| compound | symmetry | functional | absorption of a small sphere in water (400 to 700 nm) [μm²/μm³] | absorption of a small sphere in water (700 to 1350 nm) [μm²/μm³] |
|---|---|---|---|---|
| Rh2IrO6 | Pnnm, no. 58 | r2SCAN meta-GGA | 15 | 9.9 |